{"formula": "surface reaction BN(C(CH₃)(NCH₃))(CH₃)(ads) → Me-amd(ads) + B(ads) on Ru(0001)", "case": "Me-amd: N,N'-dimethylacetamidinate", "xc": "rev-vdW-DF2", "remark": "not checked against measurements", "reaction energy for separately adsorbed reactants and products [eV]": 0.62}